Simulation summary

We ran DFT-LDA on Co (space group Fd-3m, cubic) (remark: doubtful) and found that its bulk elastic modulus is 222 GPa. Experimentally, Co (hcp, P63/mmc) has a bulk modulus of 186 GPa.
When NbMoS4 (space group R3m) is calculated with GFN1-xTB (tight binding), the bulk elastic modulus is 53 GPa.
We ran rVV10 on Sc2Ge2Se5 (space group P-3m1, trigonal) and found that its bulk elastic modulus is 42 GPa.
When L12 Pt3Ga (space group Pm-3m, cubic) is calculated with r2SCAN meta-GGA, the bulk elastic modulus is 240 GPa.
We ran MEAM (force field) on PtNi5 (space group P2/m) and found that its bulk elastic modulus is 200 GPa.
When KSn3P3 (space group Pnma, orthorhombic) is calculated with PET-MAD-S 1.6 (machine-learned potential), the bulk elastic modulus is 20 GPa.
We ran PET-OMat-S (machine-learned potential) on MoTa2 (space group P-3m1, trigonal) and found that its bulk elastic modulus is 208 GPa.
We ran r2SCAN meta-GGA on SrSnO3 (space group Pm-3m, cubic) (at the lattice parameters of SrTiO3) and found that its bulk elastic modulus is 276 GPa.